Cu3GaTe4 (No. 31) / HSE06 / theoretical E_gap: 0.00 eV
SrCa2AlN3 (No. 14) / DD-RSH-CAM with spin-orbit coupling / theoretical E_gap: 3.78 eV
AgCdInSe3 (No. 122) / HSE06 / theoretical E_gap: 1.05 eV
α-B2O3 (P3121) / DD-RSH-CAM / theoretical E_gap: 11.37 eV; vs lab value: band gap 9.0 eV (α, hexagonal)
ScInTe3 (R3m) / HSE06 / theoretical E_gap: 0.55 eV
Sr2GaGeN (P21/m) / r2SCAN+rVV10 / theoretical E_gap: 0.19 eV
Ag2HgGeTe3S (Cm) / HSE06 / theoretical E_gap: 0.73 eV
TaSbO4 (P-1) / HSE06 / theoretical E_gap: 3.74 eV; vs lab value: TaSbO4 (phase not stated): band gap 3.7 eV (powder)